DFT results

4H-carborundum, Y(Si) center, polytype 4H, cubic (k) Si site, charge state -1, N_def = 1E20 cm^-3, direction-averaged, carrier scattering of phonons omitted; HSE06 (partly with r²SCAN force constants) + T-matrix and Boltzmann transport (remark: the same calculation in r2SCAN missed its lab check on dopants that give free carriers; the defect's scattering is probably a little low; from a small supercell, whose images affect the defect strongly); lattice thermal conductivity at room temperature with a boundary scattering length of 20 nm: 25.9 W m⁻¹ K⁻¹; lattice thermal conductivity at room temperature with a boundary scattering length of 100 nm: 54.5 W m⁻¹ K⁻¹; lattice thermal conductivity at room temperature with a boundary scattering length of 1000 nm: 85.8 W m⁻¹ K⁻¹